DFT results

Compound & Case & Method & Remark & Result \\
\hline
single phosphorus solute atom on a substitutional site 4.4 Å below the (111) surface of iridium & - & RPBE on rescaled rev-vdW-DF2 geometries & the same calculation in rev-vdW-DF2 missed its lab check on pure metals & substitution energy of P for Ir (P referenced to gas-phase PH3 minus 3/2 H2, Ir to solid Ir) 1.45 eV \\
N in place of one Rh atom 1.8 Å below the Rh(100) surface & N relaxes off the site & rev-vdW-DF2 & this method missed its lab check on pure metals & substitution energy of N for Rh (N referenced to gas-phase NH3 minus 3/2 H2, Rh to solid Rh) 1.51 eV; E_seg (vs. equivalent site 3.7 Å deep, negative when this site is preferred) -2.08 eV \\
single W-for-Al substitution in the uppermost atomic plane of Al(111) & - & BEEF-vdW on rescaled rev-vdW-DF2 geometries & the same calculation in rev-vdW-DF2 missed its lab check on pure metals & W_Al defect formation energy with chemical potentials from solid W and solid Al 0.43 eV; E_seg (vs. equivalent site 4.7 Å deep, negative when this site is preferred) 0.85 eV \\
W in place of one Si atom 1.9 Å below the Si-terminated TaSi2(10-12) surface & - & RPBE on rescaled rev-vdW-DF2 geometries & the same calculation in rev-vdW-DF2 missed its lab check on pure metals & W_Si defect formation energy with chemical potentials from solid W and solid Si 2.00 eV; E_seg (vs. equivalent site 4.2 Å deep, negative when this site is preferred) -0.28 eV \\
single Ru-for-Ti substitution 1.0 Å under the terminating Si plane of C54 TiSi2(111) & shortest axis a, longest axis c & RPBE on rescaled rev-vdW-DF2 geometries & the same calculation in rev-vdW-DF2 missed its lab check on pure metals; the clean surface is partly reconstructed & Ru_Ti defect formation energy with chemical potentials from solid Ru and solid Ti -0.18 eV; E_seg (vs. equivalent site 4.7 Å deep, negative when this site is preferred) -0.78 eV \\
In in place of one Si atom in the top plane of the Si-terminated IrSi(011) surface & axes b < a < c & rev-vdW-DF2 & this method missed its lab check on pure metals & substitution energy of In for Si (In referenced to gas-phase InH3 minus 3/2 H2, Si to solid Si) -1.49 eV \\
B in place of one N atom 2.4 Å below the N-terminated ε-TaN(10-11) surface & - & BEEF-vdW on rescaled rev-vdW-DF2 geometries & the same calculation in rev-vdW-DF2 missed its lab check on pure metals & substitution energy (B taken from gaseous BH3 minus 3/2 H2, N returned to gaseous NH3 minus 3/2 H2) 0.43 eV; E_seg (vs. equivalent site 4.8 Å deep, negative when this site is preferred) -0.39 eV \\
Si in place of one Mo atom 4.6 Å below the Si-terminated hexagonal MoSi2(10-11) surface & - & BEEF-vdW on rescaled rev-vdW-DF2 geometries & the same calculation in rev-vdW-DF2 missed its lab check on pure metals & Si_Mo defect formation energy with chemical potentials from solid Si and solid Mo 4.25 eV \\
single N-for-Mo substitution in the uppermost atomic plane of Mo(110) & N does not stay on-site when relaxed & RPBE on rescaled rev-vdW-DF2 geometries & the same calculation in rev-vdW-DF2 missed its lab check on pure metals; metastable, as the impurity lies lower away from the site & substitution energy of N for Mo (N referenced to gas-phase NH3 minus 3/2 H2, Mo to solid Mo) 0.79 eV; E_seg (vs. equivalent site 4.4 Å deep, negative when this site is preferred) -1.89 eV \\
substitutional Si on the Co site 0.9 Å beneath the Co/Si-terminated (100) surface of CoSi & Si does not stay on-site when relaxed & BEEF-vdW on rescaled rev-vdW-DF2 geometries & the same calculation in rev-vdW-DF2 missed its lab check on pure metals; the clean slab may be magnetic & Si-on-Co substitutional formation energy E_form with chemical potentials from the elemental solids (Co ferromagnetic) 1.09 eV \\
bromine substituted for one silicon atom 4.2 Å beneath the silicon-terminated (011) surface of RhSi with the MnP-type structure & b < a < c setting & RPBE on rescaled rev-vdW-DF2 geometries & the same calculation in rev-vdW-DF2 missed its lab check on pure metals; a whole plane shifted sideways, so it may depend on the slab's size & Br-for-Si substitutional energy with μ(Br) = E(HBr, gas) − ½E(H2, gas) and μ(Si) = E(solid Si) per atom 3.80 eV \\
substitutional Hf on the Ti site in amorphous Ti42C17N41 & unweighted average over sites & PBEsol on r2SCAN geometries & not checked against measurements; a learned potential made the glass & ΔE_sub, reference: bulk Hf, bulk Ti 0.19 eV \\